Simulation summary

| crystal | symmetry | case | theory | remark | result | lab value |
|---|---|---|---|---|---|---|
| Mg<sub>4</sub>Sc<sub>5</sub>Ni | P4/mmm | under uniaxial strain of +2% in the [001] direction, other dimensions fixed | r²SCAN+rVV10 | - | mean density of states in a window of roughly ±0.2 eV centred on E<sub>F</sub> 0.851 states/eV per atom; elastic strain energy 1.913 meV/atom; tension-positive uniaxial stress 1.392 GPa | - |
| V<sub>4</sub>CrMn | P4/mmm | biaxial ε<sub>∥</sub> = +2.4%, (100) plane | HSE06 | - | computed electronic band gap 0.00 eV | - |
| Ga<sub>2</sub>O<sub>3</sub> | Pnma | +1.5% uniaxial strain parallel to [100] | EV93 | - | computed electronic band gap 1.90 eV | unstrained Ga2O3 (C2/m): band gap 4.9 eV (bulk) |
| Ti<sub>3</sub>TaCd<sub>2</sub>C<sub>2</sub> | P3m1 | in the unit cell of Ti<sub>3</sub>TaIn<sub>2</sub>C<sub>2</sub> | SCAN | - | mean density of states in a window of roughly ±0.2 eV centred on E<sub>F</sub> 0.557 states/eV per atom | - |
| CeIrAl<sub>4</sub>Ga<sub>2</sub> | P4/mmm | at a pressure of 6 GPa | PBEsol | - | computed electronic band gap 0.00 eV | - |
| MgTiSi<sub>2</sub>O<sub>7</sub> | C2 | - | mBJ | doubtful | electron effective mass m* 8.12 m_0 | - |
| monoclinic SnY4SbS2 | P2/m | (010)-plane biaxial strain: -2.4% | AM05 | - | mean density of states in a window of roughly ±0.2 eV centred on E<sub>F</sub> 0.322 states/eV per atom | - |
| FrHgCu2S2 | C2/m | on the lattice of FrAuCu2S2 | BEEF-vdW | - | computed electronic band gap 0.00 eV | - |
| In3AsSb2 | P-3m1 | - | HSE06 | - | mean density of states in a window of roughly ±0.4 eV centred on E<sub>F</sub> 0.428 states/eV per atom | - |
| Au<sub>2</sub>InBi<sub>2</sub> | P6<sub>3</sub>/mmc | - | rSCAN | doubtful: it includes the strain energy of another functional's geometry | ΔH<sub>f</sub> -0.03 eV/atom | - |
| Rh<sub>2</sub>In<sub>2</sub>Sn | P-3m1 | - | PET-OMAD-S (machine-learned potential) | - | elastic stiffness coefficient c<sub>44</sub> 48.41 GPa; Poisson's ratio (Hill) 0.326; longitudinal sound velocity v<sub>l</sub> (polycrystalline) 4.408 km/s; polycrystalline shear wave velocity 2.238 km/s; Debye temperature from elastic constants 280.4 K | - |
| Zr2PdNi3In2 | P-4m2 | - | HSE06 | - | computed electronic band gap 0.00 eV | - |
| In<sub>2</sub>Ga<sub>2</sub>BAs<sub>5</sub> | Cm | +1% uniaxial strain parallel to [100] | HSE06 | - | a 13.37 Å; b lattice parameter 3.973 Å; unit-cell edge length c 9.845 Å; calculated density 5.480 g/cm3; mean nearest-neighbour distance 2.351 Å; shortest bond length from In to its first coordination sphere 2.574 Å | - |
| FeIrN<sub>4</sub> | P2<sub>1</sub>2<sub>1</sub>2 | - | r2SCAN | - | mean density of states in a window of roughly ±0.4 eV centred on E<sub>F</sub> 0.305 states/eV per atom | - |
| ScInAl<sub>2</sub>O<sub>6</sub> | Cm | - | r2SCAN | - | static relative permittivity 22.2 | - |
| Cd<sub>2</sub>Zn<sub>2</sub>SeTe<sub>3</sub> | Fmm2 | chemically ordered, Fmm2 | HSE06 | - | a 8.780 Å; b lattice parameter 8.822 Å; unit-cell edge length c 12.57 Å; calculated density 5.577 g/cm3; mean nearest-neighbour distance 2.613 Å | - |
| Ni3Au2CuSn2 | Pm | +1.2% uniaxial strain along [100] | r2SCAN | - | a 5.475 Å; b lattice parameter 4.412 Å; unit-cell edge length c 5.610 Å; calculated density 12.07 g/cm3; mean nearest-neighbour distance 2.619 Å; shortest bond length from Cu to its first coordination sphere 2.605 Å | - |
| NbFe<sub>2</sub>Au<sub>8</sub> | C2/m | - | PET-OMat-S (machine-learned potential) | - | bulk modulus K 139 GPa | - |
| TiSi | Cmmm | under uniaxial strain of +1.5% in the [001] direction, other dimensions fixed | PBEsol | - | lowest zone-center optical phonon frequency (negative if imaginary) 142.0 cm^-1 | - |
| HgMg4Se2Te3 | R3m | - | PBEsol | - | atomic volume 30.7 Å³ per atom | - |
| Au4In | I4/m | - | PBEsol | without LO-TO splitting | maximum zone-center phonon frequency (no LO-TO splitting) 133 cm^-1 | - |
| CH<sub>3</sub>F<sub>2</sub>NOS | P-1 | - | HSE06+BSE | - | binding energy of the lowest Q = 0 exciton 3.072 eV; energy of the first bright exciton 5.319 eV; refractive index n at 589 nm with electron-hole interaction 1.580 | - |
| As<sub>2</sub>Te<sub>5</sub> | C2/m | - | rev-vdW-DF2 | - | mean density of states in a window of roughly ±0.2 eV centred on E<sub>F</sub> 0.136 states/eV per atom | - |
| Sc<sub>2</sub>Al<sub>3</sub>InN<sub>6</sub> | P1 | - | PBEsol | - | calculated density 4.123 g/cm3; mean nearest-neighbour distance 1.948 Å; a 5.613 Å; b lattice parameter 5.660 Å; unit-cell edge length c 5.682 Å; avg. NN distance at the Sc site (4 neighbors) 2.086 Å | - |
| SrSnZr<sub>2</sub>O<sub>6</sub> | R3 | at a pressure of 4 GPa | HSE06 | - | computed E<sub>g</sub>^dir 4.037 eV | - |
| Cd2Hg2SeTe3 | P3m1 | - | PBEsol | - | atomic volume 33.0 Å³ per atom | - |
| AuCu3-type PuAl<sub>3</sub> | - | - | mBEEF | doubtful: it includes the strain energy of another functional's geometry | ΔH<sub>f</sub> -0.43 eV/atom | PuAl3 (phase not stated): formation enthalpy -180.8 kJ/mol |
| C22H32Se4 | P-1 | on the lattice of C22H32S4 | r²SCAN+D3(BJ) | - | orientationally averaged effective hole mass (harmonic average) 1.352 m_0 | - |
| WAlO4 | Cmmm | - | PBEsol | - | mean density of states in a window of roughly ±0.2 eV centred on E<sub>F</sub> 0.218 states/eV per atom | - |
| CdTe | R-3m | - | PET-OMat-S+D3(BJ) (machine-learned potential) | - | elastic stiffness coefficient c<sub>44</sub> 9.39 GPa; Poisson's ratio (Hill) 0.205 | CdTe (zincblende, F-43m): Poisson's ratio 0.41 |
| CuGeSiP<sub>3</sub> | P1 | 71% unlike-species pairs, Cm ordering | HSE06 | doubtful | computed electronic band gap 0.42 eV | - |
| Sc<sub>2</sub>CI<sub>2</sub> | R-3m | initially C2/m | SCAN+rVV10 | - | electron effective mass m* 0.56 m_0 | - |